When the Ge_Al defect (site 5 of 5) in Al5As8GaIn2 (Pm) (site fraction 1/10) is calculated with PET-OMAD-S (machine-learned potential), the ΔE_sub is 1.02 eV.
We ran vdW-DF-cx on the Sb_Ge defect (site 1 of 2) in ordered Y4Ge2.5Sn0.5 (I-4) (site fraction 1/10) (remark: doubtful: it includes the strain energy of another functional's geometry) and found that its ΔE_sub is -0.26 eV.
When the Li_Ga defect in CGaV2 MAX phase (site fraction 1/8) is calculated with PET-OMat-S (machine-learned potential), the ΔE_sub is 1.21 eV.
We ran HSE06+D3(BJ) on the Sn_In defect (site 4 of 6) in GaIn3S2Se2 (P3m1) (site fraction 1/18) (remark: doubtful: it includes the strain energy of another functional's geometry) and found that its ΔE_sub is 1.68 eV.
When the Ga_Au defect (site 2 of 4) in AgAu4Cu2Sn5 (P3m1) (site fraction 1/12) is calculated with PET-OMat-S (machine-learned potential), the ΔE_sub is 0.72 eV.
We ran vdW-DF-cx on a substitutional vanadium impurity at the Hf site in HfS3 (P21/m) (site fraction 1/8) (remark: doubtful: it includes the strain energy of another functional's geometry) and found that its ΔE_sub is 2.64 eV.
We ran MACE-MPA-0 (machine-learned potential) on the S_P defect (next to 3 Ti and 3 V) in C2P2TiV3 (P3m1) (site fraction 1/8) and found that its ΔE_sub is -0.60 eV.
We ran SevenNet-0 (machine-learned potential) on As substituting for Se (site 1 of 2) in Cd4SSe3 (Pmn21) (1 in 12) and found that its ΔE_sub is 1.40 eV.